{"compound": "La3YAl4O12", "space_group": "Im-3m, no. 229", "method": "PBEsol", "remark": "doubtful: it includes the strain energy of another functional's geometry", "energy of mixing from LaAlO3 and YAlO3 in the Pm-3m structure [meV/atom]": 3.286}